formula & symmetry & system & lab value & theory & result \\
\hline
TiW2O6 & P42/mnm & - & - & DFT-r2SCAN & density 8.69 g/cm³; cohesive energy 6.63 eV/atom; states at Fermi level 0.323 per eV per atom \\
O3-NaTiO2 & No. 166 & - & - & DFT-PBE & density 3.97 g/cm³; energy above competing phases 6 meV/atom; cohesive energy 5.59 eV/atom; states at Fermi level 0.45 per eV per atom \\
TiAu2 & No. 139 & NSP calculation & - & DFT-r2SCAN & density 14.55 g/cm³; cohesive energy 4.31 eV/atom; states at Fermi level 0.71 per eV per atom \\
InSiTe3 & No. 162 & - & - & r2SCAN+rVV10 & density 5.58 g/cm³; energy above competing phases -53 meV/atom; cohesive energy 3.29 eV/atom \\
CuSeS & P213 & - & - & r2SCAN+rVV10 & density 5.56 g/cm³; energy above competing phases 33 meV/atom; cohesive energy 3.46 eV/atom; states at Fermi level 0.53 per eV per atom \\
stannite Cu2CdSnS4 & No. 121 & - & density 4.77 g/cm³ (tetragonal, X-ray density) & DFT-r2SCAN & density 4.76 g/cm³; energy above competing phases 6 meV/atom; cohesive energy 3.52 eV/atom \\
SrRu2As2 & No. 139 & - & - & DFT-r2SCAN & density 7.34 g/cm³; energy above competing phases -117 meV/atom; cohesive energy 4.79 eV/atom; states at Fermi level 0.32 per eV per atom \\
TlSb4F13 & No. 82 & - & - & r2SCAN+rVV10 & density 5.44 g/cm³; energy above competing phases -17 meV/atom; cohesive energy 3.87 eV/atom \\
BaSiB2O6 & No. 14 & - & - & DFT-r2SCAN & density 4.12 g/cm³; cohesive energy 6.52 eV/atom \\
Mn2MoCl7 & No. 5 & - & - & r2SCAN+rVV10 & density 3.35 g/cm³; energy above competing phases 31 meV/atom; cohesive energy 3.69 eV/atom \\
CsCu3O2 & No. 15 & - & - & DFT-r2SCAN & density 4.53 g/cm³; cohesive energy 3.80 eV/atom \\
ThTe & No. 62 & - & ThTe (CsCl type, Pm-3m): density 10.61 g/cm³ (X-ray density) & DFT-PBE & density 9.51 g/cm³; energy above competing phases 71 meV/atom; cohesive energy 5.37 eV/atom; states at Fermi level 0.83 per eV per atom \\
Na3MgNbO5 & No. 2 & - & - & DFT-r2SCAN & density 3.93 g/cm³; energy above competing phases 34 meV/atom; cohesive energy 5.07 eV/atom \\
ZnIn2S4 & No. 20 & NSP calculation & ZnIn2S4 ((III)a layered polytype, R3m): density 4.42 g/cm³ & r2SCAN+rVV10 & density 4.17 g/cm³; cohesive energy 3.52 eV/atom \\
AgBiTe2 & R-3m & - & AgBiTe2 (phase not stated): density 8.14 g/cm³ (X-ray density) & r2SCAN+D4 & density 8.14 g/cm³; energy above competing phases 15 meV/atom \\
Li2LaTa2O7 & No. 139 & - & - & DFT-r2SCAN & density 7.24 g/cm³; energy above competing phases 53 meV/atom; cohesive energy 6.62 eV/atom; states at Fermi level 0.11 per eV per atom \\
CsGeICl2 & No. 8 & - & - & DFT-r2SCAN & density 3.52 g/cm³; energy above competing phases 14 meV/atom; cohesive energy 3.00 eV/atom \\
Ta4C3O2 & No. 166 & - & - & r2SCAN+rVV10 & density 12.89 g/cm³; energy above competing phases 108 meV/atom; cohesive energy 8.28 eV/atom; states at Fermi level 0.31 per eV per atom \\
FeVWO7 & R3 & - & - & r2SCAN+U & density 3.80 g/cm³ \\
Li2BaCdAs2 & No. 156 & - & - & DFT-r2SCAN & density 4.99 g/cm³; energy above competing phases -16 meV/atom; cohesive energy 2.93 eV/atom \\
PbCdSe2 & No. 62 & - & - & r2SCAN+rVV10 & density 6.85 g/cm³; energy above competing phases 55 meV/atom; cohesive energy 3.10 eV/atom \\
Ba2FeZrO6 & No. 225 & - & - & r2SCAN+U & density 6.34 g/cm³; states at Fermi level 0.142 per eV per atom \\
scheelite-type KIO4 & - & - & density 3.618 g/cm³ (tetragonal, 288 K) & DFT-r2SCAN & density 3.71 g/cm³; energy above competing phases 78 meV/atom; cohesive energy 3.00 eV/atom \\
Eu2NiBeSi2 & No. 187 & - & - & DFT-r2SCAN & density 5.98 g/cm³; energy above competing phases 101 meV/atom; cohesive energy 4.20 eV/atom; states at Fermi level 0.83 per eV per atom \\
CoRuP & Pnma & - & - & DFT (LDA) & density 9.57 g/cm³; states at Fermi level 1.07 per eV per atom \\
CaAgPb & No. 194 & - & - & DFT-r2SCAN & density 7.70 g/cm³; energy above competing phases 41 meV/atom; cohesive energy 3.02 eV/atom; states at Fermi level 0.35 per eV per atom \\
Ba2CrOsO6 & No. 160 & - & - & DFT-r2SCAN & density 7.62 g/cm³; cohesive energy 5.67 eV/atom \\
LiNbO3-type MgSnO3 & - & - & - & DFT-r2SCAN & density 5.70 g/cm³; energy above competing phases 6 meV/atom; cohesive energy 5.01 eV/atom \\
Cs4PtAu2 & I-42d & - & - & DFT-r2SCAN & density 6.33 g/cm³; energy above competing phases 40 meV/atom; cohesive energy 2.42 eV/atom \\
Y2Ir5B2 & R-3m & - & - & DFT-PBE & density 14.11 g/cm³; energy above competing phases -20 meV/atom; cohesive energy 7.14 eV/atom; states at Fermi level 0.38 per eV per atom \\
NaOH·3H2O & No. 8 & - & - & r2SCAN+rVV10 & density 1.72 g/cm³; energy above competing phases 41 meV/atom; cohesive energy 3.56 eV/atom \\
La2I3 & No. 12 & - & - & r2SCAN+rVV10 & density 5.42 g/cm³; energy above competing phases 91 meV/atom; cohesive energy 3.98 eV/atom \\